Computed values

crystal, space group, case, theory, electron affinity [eV]
hexagonal K₂AgAuTe₂, "P6̄m2, hexagonal", "(112̄0) slab, 4.7 Å thin film", HSE06, 2.01
NiWO4, P21/c, "(010) surface, 7.0 Å film", r2SCAN, 5.84
trigonal SrCaAg₂As₂, "P3̄m1, trigonal", "(112̄0) slab, 6.7 Å thin film", r²SCAN+rVV10, 3.96
trigonal Ca₂CdI₆, "P3̄1m, trigonal", "two-dimensional structure, 2-layer stack", r²SCAN+rVV10, 3.71
In2Ga3N3As2, Cm, "(010) surface, 3.6 Å film", r²SCAN+D3(BJ)-ATM, 3.47
cubic CsBH₄, "F4̄3m, cubic", "(001) slab, 3.6 Å thin film", LDA, 1.27
trigonal ScIn₂N₃, "P3m1, trigonal", "(112̄0) slab, 5.2 Å thin film", AM05, 3.54
monoclinic Hf₃ZrS₂Se₆, "Pm, monoclinic", "two-dimensional structure, 2-layer stack", mTASK, 4.60
triclinic CsInBr₃, "P1̄, triclinic", "(010) slab, 22.5 Å thin film", MS1, 2.86
tetragonal NaBTiO₄, "I4̄, tetragonal", "(100) slab, 4.9 Å thin film", PBEsol, 1.79
SnGeO4, I41md, "(110) surface, 9.2 Å film", HISS, 5.50
Al2BPAs2, P3m1, "(11-20) surface, 3.7 Å film", r2SCAN, 4.24
tetragonal In₂PSb, "I4̄2d, tetragonal", "(110) slab, 4.4 Å thin film", HSE06, 3.38
In4AlAs5, I-4, "(100) surface, 9.5 Å film", HSE06, 3.57
cubic CsNa₂Bi, "Fm3̄m, cubic", "(110) slab, 5.7 Å thin film", r2SCAN, 1.68
tolovkite (IrSbS), "P2₁3, cubic", "(001) slab, 12.1 Å thin film", HSE06, 4.31